First-principles data

compound	space group	system	expt.	method	remark	result
TiSbTe	Immm	(100) surface, 11.1 Å film	-	HSE06	-	vacuum work function 4.37 eV
orthorhombic CaBaSrNSb	Pmmm	-	-	PBEsol	-	incompressibility 49 GPa
tetragonal Pd₂GeSi	P4mm	(110) slab, thickness t = 4.8 Å	-	HSE06	-	density of electronic states g(E) within roughly 0.2 eV on either side of the Fermi level 0.124 states/eV per atom
Pt6Cu5Sb	-	(001) film, about 12 Å thick (on the ordered crystal's own axes)	-	r2SCAN	-	density of electronic states g(E) within roughly 0.2 eV on either side of the Fermi level 0.429 states/eV per atom
rhombohedral MnS₂	R-3m	isolated sheet, 4-layer	-	r2SCAN+rVV10	-	max. atomic spin moment m_s 3.107 μB; local orbital moment on the most magnetic species 0.003 μB
monoclinic LuRb₃F₆	C2/m	(010) slab, thickness t = 13.1 Å	-	PBEsol	-	electron affinity χ 1.67 eV
hexagonal AlGa₃Ag	P6₃mc	neutral Ga(Ag) defect, cell size N_atoms = 40	-	mBEEF	doubtful	density of electronic states g(E) within roughly 0.4 eV on either side of the Fermi level 0.323 states/eV per atom
NbCo2	P63/mmc	(10-10) surface, 4.1 Å film	-	HSE06	doubtful: it includes the strain energy of another functional's geometry	γ_surf 2.40 J/m^2
rhombohedral ZrTl₂Br₆	R-3	isolated sheet, layer number N = 1	-	HSE06	-	electron affinity χ 3.69 eV
tetragonal Pt₁₂CrTi₃	P4/mmm	neutral V(Pt) defect (site 3 of 5), cell size N_atoms = 32	-	PBEsol	-	density of electronic states g(E) within roughly 0.4 eV on either side of the Fermi level 0.630 states/eV per atom; spin polarization around the Fermi energy 36.64 %; total magnetic moment per cell 6.593 μB; max. atomic spin moment m_s 3.151 μB
NiNbGe2	P4/nmm	neutral Nb interstitial, 32-atom cell	-	PBEsol	doubtful	total magnetic moment per cell 0.000 μB
SrLa2O4	Fd-3m	Ba substituting for La, 1 in 8	-	PBEsol	-	substitution energy E_sub 4.26 eV
tetragonal Ir₃Fe	P4/mmm	Mo(Ir) defect (site 1 of 2), 1 out of 24	-	PBEsol	-	substitution energy E_sub -0.32 eV
monoclinic AuCsSe₃	C2/c	(110) slab, thickness t = 11.0 Å	-	TASK	-	calculated E_g (direct) 2.172 eV
trigonal Pb₂K₂AsSb	P3m1	(11-20) slab, thickness t = 4.4 Å	-	HISS	-	electron affinity χ 1.71 eV
orthorhombic GaInSb₂	Pmn2₁	(110) slab, thickness t = 8.7 Å	bulk Ga0.5In0.5Sb (alloy, F-43m): band gap = 0.34 eV	HSEsol	-	calculated electronic band gap 0.92 eV
cubic CoRhMnTi	F-43m	(110) slab, thickness t = 4.2 Å	-	BEEF-vdW	-	calculated electronic band gap 0.00 eV
orthorhombic Pt₃Sb₂	Ibam	(110) slab, thickness t = 11.1 Å	-	MVS	-	density of electronic states g(E) within roughly 0.2 eV on either side of the Fermi level 0.396 states/eV per atom
Ca2CdBi2	Cmc21	(100) surface, 7.1 Å film	-	HSE03+SOC	-	calculated E_g (direct) 0.294 eV
tetragonal Zn₂AgHf₂	P4/mbm	(100) slab, thickness t = 10.0 Å	-	r2SCAN	-	average nearest-neighbor distance 2.633 Å; slab thickness between the outermost nuclei 8.699 Å; min. internuclear distance 2.497 Å
orthorhombic GaIr₂Ca₂	Immm	(100) slab, thickness t = 4.0 Å	-	r2SCAN	-	average nearest-neighbor distance 2.610 Å; slab thickness between the outermost nuclei 2.929 Å; min. internuclear distance 2.408 Å
Co2NiCu3Al6	P1	Li substituting for Cu (site 2 of 3), 1 in 9	-	r2SCAN	doubtful	total magnetic moment per cell 3.713 μB
cubic CuNi₄Zr	F-43m	neutral Cu(Zr) defect, 24-atom cell, μ_i = μ_i(pure element)	-	BLYP	doubtful: it includes the strain energy of another functional's geometry	formation energy E_f 3.10 eV
tetragonal InZrTe	I4/mmm	(100) slab, thickness t = 8.0 Å	-	MACE-MPA-0 (machine-learned potential)	-	γ_surf 0.70 J/m^2